formula; system; theory; remark; stable charge across the gap of 4H-SiC [e]
Si vacancy with added 4 H near the interface of SiO2 on the polar faces of 4H-SiC; depth 3.2 Å in the 4H-SiC, SiO2 on Si-face (0001), interface 1; HSE; "one site in one model; shallow levels aren't counted"; 0.00